Calculated properties

[GGA-PBEsol] HfRuN2 (P-6m2, hexagonal): energy of formation = -0.34 eV/atom